{"compound": "AuCaSrSb", "space_group": "F-43m", "system": "in the SrCaAuBi lattice", "method": "DFT (LDA)", "theoretical band gap [eV]": 0.4}
{"compound": "Ir2CaSrSi2", "space_group": "P4mm", "method": "MS-PBEl", "theoretical band gap [eV]": 0.0}
{"compound": "SnBaO3", "space_group": "Imma", "experiment": "SnBaO3 (cubic): band gap 2.95 eV (single crystal, indirect, undoped, optical absorption)", "method": "HSEsol", "theoretical band gap [eV]": 2.8}
{"compound": "Y2Ba2O5", "space_group": "C2/m", "system": "uniaxial ε_[100] = -4.5%, ε⊥ = 0", "method": "DFT-HSE06", "theoretical band gap [eV]": 4.2}
{"compound": "Mg3BeTe2S2", "space_group": "Cm", "method": "r2SCANh", "theoretical band gap [eV]": 2.7}
{"compound": "GaNbO4", "space_group": "I-4", "system": "on the lattice of GaVO4", "method": "HSE12", "theoretical band gap [eV]": 7.0}
{"compound": "SeOCl2", "space_group": "P21/m", "method": "DFT (LDA)", "remark": "doubtful: it relaxed to a cell whose proportions differ from the given one's by over 8%", "theoretical band gap [eV]": 2.2}
{"compound": "LaFClI", "space_group": "R3m", "system": "+0.75% biaxial strain in the (0001) plane", "method": "TPSSh", "theoretical band gap [eV]": 4.0}
{"compound": "Ga2AlN2P", "space_group": "Imm2", "method": "DFT (LDA)", "remark": "doubtful: the gap is so narrow that the bands may be crossed or inverted", "theoretical band gap [eV]": 0.1}
{"compound": "VPdNi2Ge2", "space_group": "P4mm", "method": "HISS", "theoretical band gap [eV]": 0.0}
{"compound": "PdCoNb4Ti6", "space_group": "I4/mmm", "system": "(110) biaxial strain, ε∥ = +1.5%, ε⊥ = 0", "method": "DFT-HSE06", "theoretical band gap [eV]": 0.0}
{"compound": "B2NP", "space_group": "Pmn21", "system": "+1.8% shear strain between [100] and [010]", "method": "evGW0@r2SCAN", "theoretical band gap [eV]": 1.2}
{"compound": "YSH", "space_group": "P63/mmc", "system": "on the lattice of CeSH", "method": "WC", "theoretical band gap [eV]": 1.6}
{"compound": "Ag4Br2I5Cl", "space_group": "Cm", "method": "HISS", "theoretical band gap [eV]": 0.0}
{"compound": "SrCaMo2O8", "space_group": "I-4", "method": "DFT-PBEsol", "theoretical band gap [eV]": 3.5}
{"compound": "SrBa2O3", "space_group": "Cmcm", "system": "external pressure of 4.5 GPa", "method": "DFT (LDA)", "theoretical band gap [eV]": 2.5}
{"compound": "Sn2ZrS3Se3", "space_group": "P3m1", "method": "DFT (LDA)", "theoretical band gap [eV]": 0.4}
{"compound": "Ta2W2MoN5", "space_group": "P3m1", "system": "+2.4% uniaxial strain along [0001]", "method": "DFT-HSE06", "theoretical band gap [eV]": 0.0}
{"compound": "GaAl5N5P", "space_group": "P3m1", "system": "+3% biaxial strain in the (0001) plane", "method": "MGGAC", "theoretical band gap [eV]": 0.0}
{"compound": "AlScB2N4", "space_group": "Pm", "method": "GW (G₀W₀@r2SCAN)", "theoretical band gap [eV]": 3.7}
{"compound": "CoNi2Cu", "space_group": "P4/mmm", "method": "DFT-r2SCAN", "theoretical band gap [eV]": 0.0}
{"compound": "NaCaAs", "space_group": "F-43m", "method": "DFT-HSE06", "theoretical band gap [eV]": 2.3}
{"compound": "Pt3Rh", "space_group": "Pm-3m", "method": "r2SCAN+D3(BJ)-ATM", "theoretical band gap [eV]": 0.0}
{"compound": "AuNb2C", "space_group": "R-3m", "system": "(10-10) biaxial strain, ε∥ = +1.5%, ε⊥ = 0", "method": "DFT-HSE06", "theoretical band gap [eV]": 0.0}